We ran DFT-r2SCAN on HfIr2B2 (I4/mmm) and found that its formation energy from the elements is -0.72 eV atom⁻¹.

We ran DFT-r2SCAN on GeO2 (Pbca) and found that its crystallographic density D_x is 5.995 g/cm^3, its avg. NN distance r_NN is 1.869 Å, its unit cell dimension a is 4.982 Å, its cell length b is 8.787 Å, its c-axis lattice parameter is 5.296 Å and its ⟨d_NN⟩ (Ge site, 6-fold coordination) is 1.888 Å. When GeO2 (phase not stated) is measured, the density is 4.25 g/cm³.

We ran PET-MAD-S 1.6 (machine-learned potential) on Mg2Pb2SnS5 (R3m) (at 4 GPa) (remark: without LO-TO splitting) and found that its highest-frequency Γ mode without LO–TO splitting is 340 1/cm.

We ran DFT-PBEsol on SrInGe (C2/m) and found that its longitudinal wave speed c_L in a polycrystal is 3.604 km s⁻¹, its polycrystalline shear wave velocity is 2.021 km s⁻¹ and its Debye temperature from elastic constants is 225.7 K.